Calculated properties

| Compound | Space group | System | Functional | Remark | Result |
|---|---|---|---|---|---|
| rutile SnO$_2$ | No. 136 | Mg$_\text{Sn}$ center, net spin 3 μB at charge +1 and 2 μB at charge 0 | HISS | the same atoms are lower as another defect; the spin is unsure; such barriers missed their lab check, and real ones can be far lower | non-radiative electron-capture barrier by Marcus theory, starting from charge state +1 0.47 eV; classical h⁺ capture barrier (CCD curve crossing, q$_{initial}$ = 0) 0.01 eV; non-radiative hole-capture barrier by Marcus theory, starting from charge state 0 0.01 eV |
| bare, unpassivated NiSi(010) (space group No. 62, Pnma setting, b shortest) | - | C atom (bonded to 3 H and Al) of intact adsorbed AlMeCl2, coverage 0.89 per nm² | PBEsol ΔSCF on r2SCAN+rVV10 geometries | its lab check passed, but had no case like this; the thin slab distorts; the surface is metastable, as it has a lower form; at best metastable, as a reacted form is lower; a charge-transfer final state, so the main line may lie higher | C 1s BE (vs. E$_F$, one-point calibration to experiment) 283.62 eV |
| Ge(110) surface with each topmost Ge atom bonded to one H atom | - | etch step (*Ge)(*GeH)2GeCl + H2O(g) → (*Ge)(*GeH)GeCl(OH) + *GeH2 (H2O breaking the Ge-Ge chain bond), 1.36 nm² cell | RPBE//r2SCAN+rVV10 | not checked against measurements | E$_{ads}$ of the reactant (negative if bound) -0.04 eV; E$_{rxn}$ (product minus isolated reactants) 1.85 eV |
| tetragonal IrO$_2$ | No. 136 | Au$_\text{Ir}$ center, rich limits set by the pure elements or spontaneous vacancies, ignoring other compounds | RPBE on r2SCAN geometries | not checked against measurements | heat of solution of bulk gold at the Ir-rich limit 3.21 eV; heat of solution of bulk gold at the O-rich limit 1.38 eV |
| tungsten on gallium's site with extra fluorine near the interface of amorphous SiO$_2$ on amorphous InGaZnO$_4$, model 2 | - | 4.0 Å into the amorphous InGaZnO4 from interface 1 | r2SCAN | one site in one model; includes a wider rearrangement of the stack; an unsure charge correction; not checked against measurements | E$_b$ (positive if bound) vs. interstitial F 7.0 Å into amorphous InGaZnO$_4$, E$_F$ at the valence band maximum of amorphous InGaZnO$_4$ 0.96 eV |
| H-containing amorphous SiBCN (8 at.% H, simulated as Si$_{28}$B$_{24}$N$_{54}$C$_8$H$_{10}$) | - | reaction Si-N + CH3OH → Si-OCH3 + H-N of one molecule with one Si-N bond, lowest found in a search over such bonds | rev-vdW-DF2 on r2SCAN+rVV10 geometries | the same calculation in r2SCAN+rVV10 missed its lab check on reaction energies; the glass is a bond-switching model; this glass's gap and easiest reactions may be those of defects | energy change on reaction, starting from the free gas and the gas-free glass (negative when favoured) -1.91 eV |
| cubic Cu$_2$O | No. 224 | H$_\text{i}$ center, net spin 0 μB at charge +1 and 1 μB at charge 0, in a metastable form at charge 0 | HISS | from an extrapolated curve; such values missed their lab check | Franck–Condon relaxation energy in charge state 0 after a vertical transition from charge state +1 0.85 eV |
| amorphous In-Zn-O with In:Zn = 5:1 | - | O atom (bonded to 3 In and 1 Zn; 3.94 Å from the defect) at interstitial H (charge -1; as H on metal; nearest metals In at 1.9 Å, In at 1.9 Å, In at 3.1 Å, In at 3.3 Å and Zn at 3.4 Å) | r2SCAN | not checked against measurements; a learned potential made the glass; usually not the lowest form at this charge; without the cell's charged background, about 0.2 eV higher per unit of positive charge; with the core hole its sign may differ | O 1s binding energy shift in the initial-state approximation, relative to the O mean in the pristine film -0.03 eV; defect-induced initial-state shift in the O 1s binding energy of the same atom -0.13 eV |
| wz-GaN:Mg,Zr with 8.33% Mg and 8.33% Zr as percentages of all cation sites | - | (0001) film at +2% biaxial strain, one quasi-random Ga40Mg4Zr4N48 cell, uniform polarization reversal through the layered hexagonal structure | r2SCAN+rVV10 | - | average displacement of the anions with respect to the cations 1.153 Å; average effective charge carried by an anion during switching -3.06 e |
| initially bare Cu(100), after adsorbing 7.9 F per nm² | - | removal of one surface atom as CuF(g), 1.01 nm² cell | r2SCAN+rVV10 | not checked against measurements; an upper bound | lowest removal energy found among the sites, with any ligands supplied by the surface 3.89 eV |
| InSb (space group F-43m) doped with 4.5×10²⁰ cm⁻³ C occupying 3.12% of the Sb sublattice | - | periodic array of neutral dopants, at the undoped r2SCAN+rVV10 lattice, site symmetry -43m | r2SCAN | not checked against measurements | average distance from C to its nearest neighbors 2.262 Å; distance of C from the ideal lattice position 0.00 Å; average nearest-neighbor distance of the replaced atom in the undoped crystal 2.824 Å |
| clean Ru(0001) surface | - | band of the C-C stretch of CH bonded to two C and Co (mixed with the bend of CH bonded to two C and Co; the higher in wavenumber of 2 such; 2 modes per cell) at the reacting site after the step CoCp(CO)2 → Co(C5H5)(CO)* + CO*, 1.0 nm² cell | rev-vdW-DF2 | such values missed their lab check in r2SCAN+rVV10; the product may have lower forms | harmonic band position averaged over modes with intensities as weights 1338 cm^-1 |
| GaN(1-100) with an overlayer of SiO$_2$ | - | Si atom (bonded to 3 O at 1.59 to 1.71 Å and 1 N at 1.73 Å; 3.1 Å from the defect's centre; 0.9 Å into the amorphous SiO2 from the interface) at a Ga dangling bond (backed by three N) with added H (charge +2; 0.3 Å into the amorphous SiO2 from the interface) in a stack | HSE06 | one small model of the interface; the passivant doesn't stay bonded at the defect; a bond of the stack has broken; the defect has rebonded away from its first site | silicon partial atomic charge (IAO scheme, ground state) 1.74 e |
| pristine In$_{0.5}$Ga$_{0.5}$As (110) facet | - | N atom (bonded to 2 C and Si) of intact adsorbed SiMe2(NMe2)2, coverage 0.69 per nm² | r2SCAN+rVV10 | the alloy is an ordered stand-in | d(N–C) 1.45 Å; d(N–Si) 1.71 Å; vertical position with respect to the top non-H surface atom prior to adsorption 3.1 Å |
| hydroxylated monoclinic ZrO2(-111), with 4.5 bridging OH per nm² | - | surface Zr atom (bonded to 6 O, and to Cl of the adsorbate; 1.3 Å below the adsorbate-free surface's top heavy atom) beside the adsorbed product of the step O-H* + AlMe2Cl → O-AlMeCl* + CH4, coverage 0.75 per nm² | PBEsol ΔSCF on r2SCAN+rVV10 geometries | its lab check passed, but had no case like this; the product may have lower forms; less sure for a transition metal in a compound | zirconium 3d5/2 core-electron binding energy shift (ΔCEBE) from the same level in the substrate 0.38 eV |
| adsorbate-free TiN(100) | - | one impact of a neutral 25 eV H atom, incident along the normal, on a line that passes 1.08 Å from N at the top and 1.12 Å from Ti 0.2 Å below the top, slab at 0 K, depths below the host's highest atom, negative above it | r2SCAN molecular dynamics | one trajectory, not a mean; leaves out the loss to the electrons, which may be larger | r(projectile–nearest atom) at t = 68.5 fs 1.21 Å |
| Ti at the coincidence boundary between Ru (0001) and trigonal α-quartz SiO$_2$ (0001) terminated by O | - | one solute atom per 0.82 nm², matched at 13:4 surface cells, rotated by 13.9°, SiO2 strained by -0.9% and -0.9% | r2SCAN | not checked against measurements; an idealized interface, with no sites tried inside the SiO2 | lowest segregation energy, referenced to a substitutional site in bulk Ru (negative values favour segregation) -3.42 eV |
| bilayer of SnSSe (S-Sn-Se from the bottom) in AbC BaC stacking | - | sites lettered from the bottom, anions in capitals | optB86b-vdW | not checked against measurements; sensitive to the choice of valence shells | E − E(AbC AcB) -10.06 meV per unit cell; distance from the top atomic plane of the lower layer to the bottom atomic plane of the upper layer 2.895 Å |
| gaseous POBr2 | - | name: dibromooxophosphorus | binary-encounter-Bethe (BEB) theory on G0W0 levels//ωB97X-D3(BJ) | not checked against measurements | total ionization cross section at an incident electron energy of 70 eV 12.5 Å²; total ionization cross section at an incident electron energy of 100 eV 12.0 Å²; total ionization cross section at an incident electron energy of 200 eV 9.28 Å²; total ionization cross section at an incident electron energy of 500 eV 5.33 Å²; total ionization cross section at an incident electron energy of 1000 eV 3.20 Å² |
| CsCl-type NiAl Σ3 (111)[1-10] symmetric tilt boundary with Co replacing Ni | - | 3.52 solute atoms per nm² | r2SCAN | the functionals differ on the solute's moment | Co solute magnetic moment 0.93 μ_B |
| amorphous Ga-Zn-O with Ga:Zn = 1:5 | - | O atom (bonded to 1 Ga and 3 Zn; 3.15 Å from the defect) at an O vacancy with one H 2.5 Å away (charge -1; as H on metal; the missing O was bonded to 1 Ga and 3 Zn; the metals nearest to the vacant site are Ga at 1.6 Å, Zn at 1.6 Å, Zn at 1.7 Å, Zn at 2.5 Å and Ga at 3.2 Å) | r2SCAN | such values missed their lab check; a learned potential made the glass; metals trap two of the electrons, and in HSE06 such forms are almost never as stable as charge +1 | C_Q(¹⁷O) 3.63 MHz; quadrupolar asymmetry 0.83 |
| F-modified m-HfO$_2$(001) with 7.6 nm⁻² bridge-bonded F, after 2:1 F-for-O substitution of 2.8 O nm⁻² | - | reaction O(surface) + F2(g) → 2 F(surface) + 1/2 O2(g), 1.05 nm² cell | rev-vdW-DF2//r2SCAN+rVV10 | not checked against measurements; a rebuilt layer, which a real surface needn't reach; the starting surface has a lower form | mean reaction energy between zero coverage and this coverage -4.63 eV |
| 4H-SiC | No. 186 | F dopant on a C site paired with a vanadium dopant on a Si site, 4H polytype, charge +3, Cs symmetry | RPBE at r2SCAN's lattice | - | defect bond length d_F-Si (shortest) 1.931 Å |
| substitutional C on the Si site with added F near the SiO$_2$/4H-SiC{0001} interface | - | 0.8 Å into the 4H-SiC from interface 1, the Si face, (0001), of 4H-SiC against SiO2 | HISS | one site in one model; not checked against measurements | binding energy of F relative to a free F atom (positive if bound), charge state 0 before and after binding 5.26 eV; binding energy of F relative to a free F atom (positive if bound), charge state -1 before and after binding 4.01 eV; BE w.r.t. free F atom (positive = bound, midgap E$_F$ in 4H-SiC) 5.26 eV; energy cost of removing the bound F as a free atom with E$_F$ at the conduction band edge of 4H-SiC 4.81 eV |
| corundum (Al2O3) | - | Bi on Al's site, net spin 1 μB at charge -1 and 0 μB at charge -2 | DD-r2SCAN | such values missed their lab check | vertical emission energy for radiative capture of an electron by the defect in charge state -1 0.19 eV; optical ionization energy (vertical) for electron detrapping from charge -2 3.38 eV; vertical transition energy for radiative hole capture, initial charge state -2 6.77 eV; vertical optical ionization energy, hole to the valence band, initial charge state -1 9.96 eV |
| complex of WOClF$_3$ with Al(CH$_3$)$_2$F formed when WOF$_4$ and Al(CH$_3$)$_2$Cl exchange ligands in the gas phase | - | singlet | ωB97X-V | - | distance between the Al and F atoms that become bonded in the reaction 1.81 Å; Mayer bond order (MBO) of the Al–F bond created during the reaction 0.62 |
| β-Si$_3$N$_4$(0001) (NH$_2$: 6.0/nm², NH: 6.0/nm²) | - | reaction N-H* + SiMe(OMe)3 → N-SiMe(OMe)2* + MeOH (first ligand exchange), 1.50 nm² cell | transition-state theory on HSE06-D3(BJ)//r2SCAN+rVV10 with a ωB97M-V cluster correction | r2SCAN+rVV10 missed its lab check on barriers; a higher saddle may lie on the way | log_10 k(100 °C) for barrier crossing by the adsorbed reactant (k in s⁻¹) -3.6; log_10 k(200 °C) for barrier crossing by the adsorbed reactant (k in s⁻¹) -0.4; log_10 k(300 °C) for barrier crossing by the adsorbed reactant (k in s⁻¹) 1.6; log_10 k(400 °C) for barrier crossing by the adsorbed reactant (k in s⁻¹) 3.1 |
| zinc-blende ZnSe | F-43m | Al on Zn's site, charge +1, no free-carrier scattering | r2SCAN + T-matrix and Boltzmann transport | this method missed its lab check on dopants that give free carriers; the defect's scattering is probably a little low | phonon thermal conductivity at 300 K and a defect density of 1 × 10¹⁷ cm⁻³ 18.2 W/m·K; lattice thermal conductivity at 300 K for a defect concentration of 1 × 10¹⁸ cm⁻³ 18.1 W/m·K; κ$_L$ at 300 K with 1 × 10¹⁹ defects/cm³ 17.8 W/m·K; lattice heat conductivity for 1 × 10²⁰ defects per cubic centimetre at 300 K 15.9 W/m·K; κ$_L$ at 300 K with 1 × 10²¹ defects/cm³ 10.6 W/m·K |
| amorphous In-Ga-O with In:Ga = 3:1 | - | O atom (bonded to 2 In and 1 Ga; 3.72 Å from the defect) at interstitial H (charge +1; as a hydroxyl; nearest metals Ga at 2.4 Å, In at 2.6 Å, In at 2.7 Å, In at 2.8 Å and In at 3.1 Å) | r2SCAN | not checked against measurements; a learned potential made the glass; without the cell's charged background, about 0.2 eV higher per unit of positive charge; with the core hole its sign may differ | O 1s binding energy shift in the initial-state approximation, relative to the O mean in the pristine film 0.69 eV; defect-induced initial-state shift in the O 1s binding energy of the same atom 0.34 eV |
| structural model 3 of SiO$_2$ on (001)-oriented Si | - | Si atom (bonded to 1 H at 1.48 Å and 3 Si at 2.31 to 2.33 Å; bonded to the added H; 2.1 Å into the Si from the interface) at a Si vacancy with added 3 H (charge 0; spin moment 1 μB; 3.3 Å into the Si from the interface) in a stack | PBEsol ΔSCF on HSE06 geometries | atoms' shifts narrowly missed their lab check; one small model of the interface; the mean of any spin-split line; the frozen core made Si's shifts 12% too large in test molecules | Si 2p binding energy shift with respect to the same atom without the defect -0.07 eV |
| zinc blende SiGe | No. 216 | V$_\text{Ge}$–H$_\text{i}$ center, an ordered alloy, net spin 1 μB at charge 0 and 0 μB at charge -1 | DD-r2SCAN | the same atoms are lower as another defect; the spin is unsure; a lower electronic state was found; from an extrapolated curve; such values missed their lab check | Franck–Condon relaxation energy in charge state 0 after a vertical transition from charge state -1 0.29 eV; mean number of phonons emitted (Huang–Rhys factor) on relaxing in charge state 0 from the charge -1 geometry 21 |
| OH-terminated amorphous InGaZnO$_4$ (6.9 OH nm⁻²) | - | band of the O-H stretch of hydrogen-bonded OH bonded to Ga and In (one mode per cell) at the reacting site before the step O-H* + HfCl4 → O-HfCl3* + HCl, 1.2 nm² cell | PBEsol | such values missed their lab check in r2SCAN+rVV10; one small patch, and a learned potential made the glass | harmonic wavenumber 3112 cm^-1 |